Simulation summary

We ran DFT (r2SCAN) on Sr3O2(AsO4) (space group Cmc21) and found that its pressure derivative of the band gap is -7.3 meV/GPa, its computed band-gap deformation potential dE_g/d ln V is 0.44 eV, its computed logarithmic volume derivative of the minimum direct bandgap is 0.38 eV, its log-log slope of magnetic moment versus volume is 0.14 and its hydrostatic bulk modulus is 60.7 GPa.
When hexagonal La2O3 (space group P-3m1) is calculated with DFT (r2SCAN), the pressure derivative of the band gap is 3.6 meV/GPa, the computed band-gap deformation potential dE_g/d ln V is -0.41 eV, the computed logarithmic volume derivative of the minimum direct bandgap is -0.06 eV and the hydrostatic bulk modulus is 116 GPa. Measurements on it find a bulk modulus of 113 GPa (A-type hexagonal).
We ran DFT (r2SCAN) on SrBPO5 (space group P3121) and found that its pressure derivative of the band gap is 46.3 meV/GPa, its computed band-gap deformation potential dE_g/d ln V is -4.54 eV, its computed logarithmic volume derivative of the minimum direct bandgap is -4.54 eV and its hydrostatic bulk modulus is 98.0 GPa.
We ran DFT (r2SCAN) on Gd6WO12 (space group R-3) and found that its pressure derivative of the band gap is -18.7 meV/GPa, its computed band-gap deformation potential dE_g/d ln V is 2.82 eV, its computed logarithmic volume derivative of the minimum direct bandgap is 2.84 eV, its log-log slope of magnetic moment versus volume is 0.02 and its hydrostatic bulk modulus is 150 GPa.
When SrGeO4H2 (space group I-42d) is calculated with DFT (r2SCAN), the pressure derivative of the band gap is 49.1 meV/GPa, the computed band-gap deformation potential dE_g/d ln V is -4.23 eV, the computed logarithmic volume derivative of the minimum direct bandgap is -4.23 eV and the hydrostatic bulk modulus is 86.2 GPa.
When K2BaS12O12 (space group P2/c) is calculated with DFT (r2SCAN), the pressure derivative of the band gap is -77.8 meV/GPa, the computed band-gap deformation potential dE_g/d ln V is 1.14 eV, the computed logarithmic volume derivative of the minimum direct bandgap is 1.06 eV and the hydrostatic bulk modulus is 14.7 GPa.
We ran r2SCAN+U on ZnNiO2 (space group R-3m) and found that its pressure derivative of the band gap is 25.4 meV/GPa, its computed band-gap deformation potential dE_g/d ln V is -5.13 eV, its computed logarithmic volume derivative of the minimum direct bandgap is -5.25 eV, its log-log slope of magnetic moment versus volume is 0.02 and its hydrostatic bulk modulus is 202 GPa.
When Li5Nb6O18 (space group P1) is calculated with DFT (r2SCAN), the pressure derivative of the band gap is -4.7 meV/GPa, the computed band-gap deformation potential dE_g/d ln V is 0.49 eV and the hydrostatic bulk modulus is 104 GPa.
We ran r2SCAN+rVV10 on C10H9AgF3N3O3S (space group P-1) and found that its pressure derivative of the band gap is -4.8 meV/GPa, its computed band-gap deformation potential dE_g/d ln V is 0.07 eV, its computed logarithmic volume derivative of the minimum direct bandgap is 0.03 eV and its hydrostatic bulk modulus is 14.3 GPa.
When NaCo2(SO3)2(OH)·H2O (space group P-1) is calculated with r2SCAN+U+rVV10, the pressure derivative of the band gap is -16.6 meV/GPa, the computed band-gap deformation potential dE_g/d ln V is 0.77 eV, the computed logarithmic volume derivative of the minimum direct bandgap is 1.26 eV, the log-log slope of magnetic moment versus volume is 0.02 and the hydrostatic bulk modulus is 46.6 GPa.
When Cs2K3CuAs2 (space group P6_3/mmc) is calculated with r2SCAN+rVV10, the pressure derivative of the band gap is 104 meV/GPa, the computed band-gap deformation potential dE_g/d ln V is -1.88 eV, the computed logarithmic volume derivative of the minimum direct bandgap is -2.45 eV and the hydrostatic bulk modulus is 18.0 GPa.
We ran DFT (r2SCAN) on LaY2N3 (space group C2/m) and found that its pressure derivative of the band gap is -10.0 meV/GPa, its computed band-gap deformation potential dE_g/d ln V is 1.53 eV, its computed logarithmic volume derivative of the minimum direct bandgap is 2.69 eV and its hydrostatic bulk modulus is 153 GPa.
When AgPtInO4 (space group Imma) is calculated with DFT (r2SCAN), the pressure derivative of the band gap is 5.8 meV/GPa, the computed band-gap deformation potential dE_g/d ln V is -0.79 eV, the computed logarithmic volume derivative of the minimum direct bandgap is -1.07 eV and the hydrostatic bulk modulus is 137 GPa.
We ran DFT (r2SCAN) on Sc3AlO6 (space group R-3) and found that its pressure derivative of the band gap is 15.1 meV/GPa, its computed band-gap deformation potential dE_g/d ln V is -2.93 eV, its computed logarithmic volume derivative of the minimum direct bandgap is -3.13 eV and its hydrostatic bulk modulus is 193 GPa.
We ran DFT (r2SCAN) on ScNbCo2Bi2 (space group Pmn2_1) and found that its pressure derivative of the band gap is 3.2 meV/GPa, its computed band-gap deformation potential dE_g/d ln V is -0.40 eV, its computed logarithmic volume derivative of the minimum direct bandgap is -0.56 eV and its hydrostatic bulk modulus is 125 GPa.
When Rb2KAlAs2 (space group Ibam) is calculated with r2SCAN+rVV10, the pressure derivative of the band gap is 189 meV/GPa, the computed band-gap deformation potential dE_g/d ln V is -3.57 eV, the computed logarithmic volume derivative of the minimum direct bandgap is -3.57 eV and the hydrostatic bulk modulus is 18.9 GPa.
We ran DFT (r2SCAN) on La3Ta2N5Se2 (space group I4/mmm) and found that its pressure derivative of the band gap is -16.0 meV/GPa, its computed band-gap deformation potential dE_g/d ln V is 1.82 eV, its computed logarithmic volume derivative of the minimum direct bandgap is 1.82 eV and its hydrostatic bulk modulus is 114 GPa.
When Sb2TeS5 (space group Cmcm) is calculated with r2SCAN+rVV10, the pressure derivative of the band gap is -290 meV/GPa, the computed band-gap deformation potential dE_g/d ln V is 6.06 eV, the computed logarithmic volume derivative of the minimum direct bandgap is 5.11 eV and the hydrostatic bulk modulus is 20.9 GPa.
We ran r2SCAN+rVV10 on NaIn(IO3)4 (space group P2_1/c) and found that its pressure derivative of the band gap is 15.4 meV/GPa, its computed band-gap deformation potential dE_g/d ln V is -0.62 eV, its computed logarithmic volume derivative of the minimum direct bandgap is -0.45 eV and its hydrostatic bulk modulus is 40.5 GPa.
When 4H-ZnSe (space group P63mc) is calculated with DFT (r2SCAN), the pressure derivative of the band gap is 66.2 meV/GPa, the computed band-gap deformation potential dE_g/d ln V is -4.30 eV, the computed logarithmic volume derivative of the minimum direct bandgap is -4.30 eV and the hydrostatic bulk modulus is 65.0 GPa. As measured, ZnSe (zincblende, F-43m) has a pressure slope of the gap of 70 meV/GPa and a bulk modulus of 62 GPa (ultrasonic).
When c-Si is calculated with DFT (r2SCAN), the pressure derivative of the band gap is -18.2 meV/GPa, the computed band-gap deformation potential dE_g/d ln V is 1.76 eV, the computed logarithmic volume derivative of the minimum direct bandgap is -0.42 eV and the hydrostatic bulk modulus is 97.0 GPa. In experiments on it, the pressure slope of the gap is -14.1 meV/GPa and the bulk modulus is 98 GPa (diamond).
When MgB2O4 (space group C2/c) is calculated with DFT (r2SCAN), the pressure derivative of the band gap is 81.1 meV/GPa, the computed band-gap deformation potential dE_g/d ln V is -12.8 eV, the computed logarithmic volume derivative of the minimum direct bandgap is -12.8 eV and the hydrostatic bulk modulus is 157 GPa.
We ran DFT (r2SCAN) on CuWO4 (space group P-1) and found that its pressure derivative of the band gap is -42.8 meV/GPa, its computed band-gap deformation potential dE_g/d ln V is 3.03 eV, its log-log slope of magnetic moment versus volume is 0.10 and its hydrostatic bulk modulus is 70.8 GPa. As measured, it has a bulk modulus of 139 GPa.
We ran r2SCAN+U on Rb2CoF4 (space group I4/mmm) and found that its pressure derivative of the band gap is -11.8 meV/GPa, its computed band-gap deformation potential dE_g/d ln V is 0.56 eV, its computed logarithmic volume derivative of the minimum direct bandgap is 0.50 eV, its log-log slope of magnetic moment versus volume is 0.03 and its hydrostatic bulk modulus is 47.2 GPa.